CdZn6S7 [R3m] | DFT (r2SCAN) | conduction-band effective mass 0.20 m₀
ordered In0.6Ga0.4P0.6As0.4 [Imm2], under biaxial strain of -1% in the (001) plane | DFT (PBEsol) (remark: without LO-TO splitting) | highest optical phonon frequency at Γ 344 cm⁻¹
MnGaO3 [P63/mmc] | hybrid DFT (HSE06) | largest single-site spin moment (m_max) 3.862 μ_B
Al2Ga2GeAs2Se [C2] | r2SCAN+D3(BJ)-ATM+SOC (remark: doubtful: it includes the strain energy of another functional's geometry) | mixing enthalpy with respect to I-42m Ga4GeAs2Se and I-42m Al4GeAs2Se 0.532 meV/atom
In2Si [I4/mcm] | DFT (r2SCAN) | density of states within about 0.2 eV of the Fermi energy 0.381 states/eV per atom | direction-averaged Drude plasma frequency 8.842 eV | free-carrier plasma energy in the ab plane 8.373 eV | Drude plasma frequency for light polarized along c 9.712 eV | direction-averaged ρλ 8.175 10⁻¹⁶ Ω m² | resistivity–mean free path product in the basal plane 8.893 10⁻¹⁶ Ω m²
YbCo2Ge2 [I4/mmm] | hybrid DFT (HSE06) | cell volume per atom 16 Å3/atom
Sr4Ti3O10 [I4/mmm], +1% biaxial strain in the (001) plane, other dimensions held | r2SCAN+D3(BJ) (remark: without LO-TO splitting) | highest optical phonon frequency at Γ 743 cm⁻¹
Au4CuIn [C2/m], using the Au4AgIn cell parameters | DFT (PBEsol) | density of states within about 0.2 eV of the Fermi energy 0.339 states/eV per atom | direction-averaged Drude plasma frequency 7.752 eV | direction-averaged ρλ 9.475 10⁻¹⁶ Ω m²
GaAl4N2P3 [I-4m2], under biaxial strain of +1.6% in the (001) plane | SG4 (remark: without LO-TO splitting) | highest optical phonon frequency at Γ 557 cm⁻¹
Pt5Cu [P4/mmm], using the Au5Cu cell parameters | DFT (r2SCAN) | density of states within about 0.2 eV of the Fermi energy 1.578 states/eV per atom | direction-averaged Drude plasma frequency 5.477 eV | free-carrier plasma energy in the ab plane 5.813 eV | Drude plasma frequency for light polarized along c 4.732 eV | direction-averaged ρλ 7.398 10⁻¹⁶ Ω m² | resistivity–mean free path product in the basal plane 6.122 10⁻¹⁶ Ω m²
RbYSe2 [R3m], using the KYSe2 cell parameters | WC | calculated VBM–CBM gap 2.0 eV
MgAg2SnS4 [I-4] | DFT-LDA | heat of formation -0.6 eV atom⁻¹